Calculations on Sb-site Lu in SnSb2Te4 in R-3m, #166 (sublattice concentration 1/8) with HSE06 (remark: doubtful: it includes the strain energy of another functional's geometry) yield an energy of substitution of -3.53 eV.

Calculations on Pd8CuGe2 in Immm, #71 with SOGGA yield a near-Fermi-level density of states (DOS, window half-width ≈ 0.4 eV) of 0.564 states/eV per atom.

Calculations on Si-site Au in SiN2 in Pa-3, #205 (sublattice concentration 1/8) with vdW-DF2 yield an energy of substitution of 7.36 eV.

With r2SCAN, we obtain for a neutral Mg vacancy (next to 9 Mg and 3 Ni) in Mg5Ni in P-62m (36-atom cell, Ni-rich) a defect formation energy of 1.19 eV.

Calculations on a (010)-oriented surface of Ba3Au4Cu2 in C2/m, #12 (4.6 Å thin film) with HSE06 (remark: doubtful: it includes the strain energy of another functional's geometry) yield a surface energy γ of 0.68 J m⁻².

Calculations on a (110)-oriented surface of CaSn2S3 in I4/mmm, #139 (11.4 Å thin film) with LDA (remark: doubtful: it includes the strain energy of another functional's geometry) yield a surface energy γ of 0.30 J m⁻².

Calculations on a (10-10)-oriented surface of BaTiBi3 in P63/mmc, #194 (6.5 Å thin film) with r2SCAN yield a near-Fermi-level density of states (DOS, window half-width ≈ 0.2 eV) of 0.944 states/eV per atom.

Calculations on Pd-site W in TiPd2 in I4/mmm, #139 (sublattice concentration 1/18) with r2SCAN+D3(BJ) yield a near-Fermi-level density of states (DOS, window half-width ≈ 0.4 eV) of 0.668 states/eV per atom.